Calculated properties

trifluoromethyl iodide (CIF3) (Cmce) by r2SCAN+rVV10 -> average Bader volume per C atom 3.9 Å3, average Bader volume per I atom 44.7 Å3, average Bader volume per F atom 15.1 Å3
CdTlNaCl4 (P2_1/m) by r2SCAN+rVV10 -> average Bader volume per Na atom 9.9 Å3, average Bader volume per Tl atom 31.6 Å3, average Bader volume per Cd atom 18.5 Å3, average Bader volume per Cl atom 33.4 Å3
Ti3WP6O24 (R3) by r2SCAN -> average Bader volume per Ti atom 6.7 Å3, average Bader volume per W atom 8.5 Å3, average Bader volume per P atom 2.8 Å3, average Bader volume per O atom 16.0 Å3
Ni7Ti5 (P-3m1) by r2SCAN -> average Bader volume per Ti atom 10.8 Å3, average Bader volume per Ni atom 14.2 Å3